Computed values

the reaction Ni(PF3)4(g) + 2 SiH2I2(g) → NiSi2(s) + 4 PF3(g) + 4 HI(g) was studied in r2SCAN+rVV10//rev-vdW-DF2 (remark: this method missed its lab check, putting depositions too far uphill), where its electronic reaction energy equals 4.02 eV, its reaction free energy with each gas at 1 bar (200 °C) equals 0.28 eV, its reaction free energy with each gas at 1 bar (300 °C) equals -0.41 eV and its reaction free energy with each gas at 1 bar (400 °C) equals -1.09 eV.
Within G0W0 from r2SCAN + r2SCAN+rVV10 relaxation energies, Sb on B's site in h-BN in P63/mmc (remark: a charge may not be stable; an unsure finite-size correction; the host's gap may be too narrow; not converged with the cell's size; not checked against measurements) is found to have a transition level above valence band (+2/+1) of 0.42 eV.
A freestanding 0.46-nm-thick (100)-oriented thin film of ZrN in Fm-3m (2 atomic layers, 300 K, current along [001]) was studied in PBEsol on rescaled r2SCAN geometries (remark: not checked against measurements), where its ballistic conductance per width (Fermi level shifted by -0.2 eV) equals 6.33 G₀/nm, its ballistic conductance per width (Fermi level shifted by -0.1 eV) equals 6.97 G₀/nm, its ballistic conductance per width (Fermi level shifted by +0.1 eV) equals 7.77 G₀/nm and its ballistic conductance per width (Fermi level shifted by +0.2 eV) equals 8.18 G₀/nm.
The reaction O-H* + MoF6 → O-MoF5* + HF at a full inhibitor layer of butylphosphonic acid (bound by BuPO3H2 + OH* → PC4H10O3* + H2O; 3.4 per nm²), less one molecule per cell, on amorphous SiO2 with 4.1 OH per nm² (1.45 nm² cell) was studied in HSE06-D3(BJ)//r2SCAN+rVV10 (remark: not checked against measurements; one patch of a glass that a learned potential made; the separated products may be too high; the slab has a lower form), where its reaction energy (from the separated reactants to the separated products) equals -0.05 eV.
An interstitial C atom in alpha-Al2O3 in R-3c (net spin 1 μB at charge +1 and 0 μB at charge 0, in a metastable form at charge +1) was studied in r2SCAN + one-dimensional multiphonon theory with HSE06 coupling (remark: one charge is never the lowest (negative U); depends on where the coupling is taken; such values missed their lab check badly, and real capture can be far faster), where its direct multiphonon capture cross-section at 300 K (hole capture at charge 0) equals 7.4e-20 cm².
the gas-phase dissociative electron attachment e⁻ + SiMe3Et → SiMe2Et⁻ + CH3 was studied in CCSD(T)//ωB97X-D3(BJ) (remark: not checked against measurements), where its thermochemical threshold energy at 0 K equals 2.96 eV.
An F atom (in F5W; bonded to W, and to Al of the surface; F-W 2.07 Å, F-surface Al 1.87 Å; one of 2 alike) of reacted WF6 (split into F5W (on Al and Ni) and F (on Al)) on clean NiAl(110) (coverage 1.08 per nm²) was studied in r2SCAN ΔSCF on r2SCAN+rVV10 geometries (remark: not checked against measurements; other products may be lower), where its core-level F 1s binding-energy shift (relative to F bonded to W in gaseous WF6, after adding the adsorbate-free surface's work function) equals -3.28 eV, its initial-state part of the F 1s shift (relative to F bonded to W in gaseous WF6, after adding the adsorbate-free surface's work function) equals -0.73 eV and its final-state (screening) part of the F 1s shift (relative to F bonded to W in gaseous WF6, after adding the adsorbate-free surface's work function) equals -2.55 eV.
An interstitial Mo atom in Ta4N3 in I4/mmm (an ordered alloy) was studied in r2SCAN, where its Bader charge of Mo equals -0.21 e, its magnetic moment of Mo equals 0.0 μB, its relaxation volume equals 19.1 Å³, its shortest Mo-N distance equals 2.30 Å and its shortest Mo-Ta distance equals 2.36 Å.